Computed values

Formula, Symmetry, System, Functional, Photoluminescence linewidth at 300 K for recombination of a valence-band hole with the defect in charge state +1 [eV]
10H-ZnS, #186, "point defect Zn_S, at (0, 0, 0.28), Wyckoff 2a", r2SCAN with HSE06 band edges, 0.42